DFT results

Compound & Space group & Case & Functional & Remark & Result \\
\hline
Ca3Pt2Ga4 & C2/m & Al substituting for Pt, 1 in 6 & HSE06 & - & average DOS within approximately ±0.4 eV of the Fermi level 0.395 states/eV per atom \\
MgLa2FeO6 & #148 & O_i× center, supercell of 40 atoms & BEEF-vdW & - & average DOS within approximately ±0.4 eV of the Fermi level 0.312 states/eV per atom; spin polarization around the Fermi energy -99.83 %; total spin magnetic moment of the cell 8 Bohr magnetons; maximum atom-resolved spin moment 1.742 Bohr magnetons \\
Ba2AuGa3Ge4 & #115 & Va_Ga× center (4-fold site), supercell of 30 atoms & HSE06 & - & average DOS within approximately ±0.4 eV of the Fermi level 0.284 states/eV per atom \\
ScNi4Au & #216 & Va_Au× center, supercell of 24 atoms & r2SCAN & - & average DOS within approximately ±0.4 eV of the Fermi level 0.978 states/eV per atom \\
Nb6CN2 & #149 & O_N center (site 2 of 2), 1 of 6 replaced & PBEsol & - & average DOS within approximately ±0.4 eV of the Fermi level 0.366 states/eV per atom \\
CoAl6Si2 & #157 & - & optB86b-vdW & - & average DOS within approximately ±0.4 eV of the Fermi level 0.255 states/eV per atom \\
Ir3RhSn2 & #31 & - & PBEsol & - & average DOS within approximately ±0.4 eV of the Fermi level 0.605 states/eV per atom; shear modulus (VRH average) 82.34 GPa; VRH Young's modulus 221.3 GPa; ΔE_mix vs. Pnma Rh2Sn and Pnma Ir2Sn 3.841 meV/atom; ν_H 0.344; v_L (polycrystal) 4.635 km s⁻¹ \\
YZnGa5 & #123 & Y_i× center, supercell of 28 atoms & HSE06 & - & average DOS within approximately ±0.4 eV of the Fermi level 0.282 states/eV per atom \\
La6SnO12 & #148 & La_i× center, supercell of 38 atoms & HSEsol & - & average DOS within approximately ±0.4 eV of the Fermi level 0.635 states/eV per atom \\
Co2NiPtCu6 & #6 & - & LDA & - & average DOS within approximately ±0.4 eV of the Fermi level 0.799 states/eV per atom; spin polarization around the Fermi energy -39.93 %; maximum atom-resolved spin moment 1.500 Bohr magnetons \\
Nb4AlB & #124 & - & HSE06 & - & average DOS within approximately ±0.4 eV of the Fermi level 0.437 states/eV per atom \\
MgHfZn2 & #225 & Ga_Zn center, 1 of 16 replaced & GAM & - & average DOS within approximately ±0.4 eV of the Fermi level 0.410 states/eV per atom \\
Sc3CAs & #63 & La_Sc center (14-fold site), dopant: La, 16.7% & AM05 & - & average DOS within approximately ±0.4 eV of the Fermi level 0.805 states/eV per atom \\
Cu2Si & #189 & Va_Si× center (site 1 of 2), supercell of 27 atoms & r2SCAN & - & average DOS within approximately ±0.4 eV of the Fermi level 0.249 states/eV per atom \\
ordered NbWS3.5Se0.5 & #1 & - & vdW-DF-cx & - & average DOS within approximately ±0.4 eV of the Fermi level 0.491 states/eV per atom \\
Ti12AgZn3 & #123 & - & r2SCAN+SOC & - & average DOS within approximately ±0.4 eV of the Fermi level 1.229 states/eV per atom \\
Ru2Co3Ni5 & #156 & - & r2SCAN & - & average DOS within approximately ±0.4 eV of the Fermi level 1.099 states/eV per atom; spin polarization around the Fermi energy -38.55 %; maximum atom-resolved spin moment 1.961 Bohr magnetons \\
Mn5Si3-type Y5Si3 & - & Cd_Si center, dopant: Cd, 16.7% & LDA & - & average DOS within approximately ±0.4 eV of the Fermi level 0.844 states/eV per atom \\
UPdSb2 & #129 & Pb_Sb center (4-fold site), 1 of 16 replaced & PBEsol & - & average DOS within approximately ±0.4 eV of the Fermi level 1.821 states/eV per atom; spin polarization around the Fermi energy 1.60 %; total spin magnetic moment of the cell 0.105 Bohr magnetons; maximum atom-resolved spin moment 1.798 Bohr magnetons \\
Cr2Pd9Sb & P4/mmm & neutral Cr vacancy, 24-atom cell & r2SCAN & - & average DOS within approximately ±0.4 eV of the Fermi level 0.953 states/eV per atom; spin polarization around the Fermi energy 35.18 %; total spin magnetic moment of the cell 8.606 Bohr magnetons; maximum atom-resolved spin moment 3.462 Bohr magnetons \\
Ge6SiC & #160 & Va_Ge× center (site 1 of 6), supercell of 32 atoms & r2SCAN & - & average DOS within approximately ±0.4 eV of the Fermi level 0.195 states/eV per atom \\
Ti4NbMoSi2 & #6 & - & r2SCAN & - & average DOS within approximately ±0.4 eV of the Fermi level 1.161 states/eV per atom; ΔE_mix vs. P-4m2 Nb5MoSi2 and P-4m2 Ti5MoSi2 -4.534 meV/atom \\
Sc15TaPt4Pd8Zn4 & R3m & - & r2SCAN+D3(BJ) & - & average DOS within approximately ±0.4 eV of the Fermi level 0.676 states/eV per atom \\
Sr2Pt3AuGa4 & #21 & - & HSE06 & - & average DOS within approximately ±0.4 eV of the Fermi level 0.378 states/eV per atom \\
SrYAl4 & F-43m & neutral Sr interstitial, 24-atom cell & PBEsol & - & average DOS within approximately ±0.4 eV of the Fermi level 0.458 states/eV per atom \\
Co2AgAl2 & #139 & - & BEEF-vdW & - & average DOS within approximately ±0.4 eV of the Fermi level 0.701 states/eV per atom; spin polarization around the Fermi energy -47.77 %; maximum atom-resolved spin moment 1.190 Bohr magnetons \\
hexagonal WC & - & Mg_W center, dopant: Mg, 6.25% & LDA & - & average DOS within approximately ±0.4 eV of the Fermi level 0.311 states/eV per atom \\
Sc4PtZn2Ga & #166 & Zn_Sc× center (8-fold site), supercell of 32 atoms & r2SCAN & - & average DOS within approximately ±0.4 eV of the Fermi level 0.522 states/eV per atom \\
In4Ga2P3Sb3 & #1 & Va_In× center (site 1 of 4), supercell of 36 atoms & PBEsol & - & average DOS within approximately ±0.4 eV of the Fermi level 0.249 states/eV per atom \\
PdNi2Si4 & #166 & - & r2SCAN+SOC & doubtful & average DOS within approximately ±0.4 eV of the Fermi level 0.244 states/eV per atom \\
Ba2Pd3AgSb4 & P-4m2 & neutral Ag interstitial, 30-atom cell & r2SCAN & - & average DOS within approximately ±0.4 eV of the Fermi level 0.399 states/eV per atom \\
ordered Mg0.5Zn1.5LaAl2 & #115 & Mg_Al× center (site 2 of 3), supercell of 30 atoms & HSE06 & - & average DOS within approximately ±0.4 eV of the Fermi level 0.282 states/eV per atom \\